Simulation summary

fluorinated monoclinic HfO2(-111), with 18.3 F per nm², C atom (in CH3Al; bonded to 3 H and Al) of reacted AlHMe2 (split into CH3Al (on F) and CH4 (with no bond to the surface)), coverage 0.76 per nm² by PBEsol ΔSCF on r2SCAN+rVV10 geometries (remark: its lab check passed, but had no case like this; the surface is metastable, as it has a lower form; other products may be lower) => core-level C 1s binding energy (from the vacuum level of the adsorbate-free surface, calibrated to one measured line) 290.80 eV
hydroxylated α-cristobalite SiO2(101) (single silanols, 4.9 OH/nm²), C atom (in C7H17HfN2O2; bonded to 3 H and C; one of 2 alike) of the adsorbed product of the step O-Hf(NEtMe)3* + HCOOH → O-Hf(NEtMe)2(O2CH)* + HNEtMe (earlier: Hf(NEtMe)4 binds at O-H and loses NEtMe as HNEtMe), coverage 0.61 per nm² by r2SCAN ΔSCF on r2SCAN+rVV10 geometries (remark: its lab check passed, but had no case like this; the product may have lower forms) => core-level C 1s binding energy (from the vacuum level of the adsorbate-free surface, calibrated to one measured line) 289.83 eV